First-principles data

Q: What does DD-PBE0 on HSE06 geometries give for Se on O's site in alpha-quartz SiO2 [P3221] (charge +1, spin 1/2, about C1 symmetry, nucleus: O with 2 Si at 1.62 Å, 2.88 Å from the atom with the most spin)?
A: The a_iso(¹⁷O) is -11.9 MHz, the ¹⁷O axial hyperfine parameter b with A∥ = a + 2b is -3.32 MHz, the ¹⁷O quadrupolar coupling constant C_Q is -5.48 MHz and the Voronoi spin population of the atom is 0.022 electrons.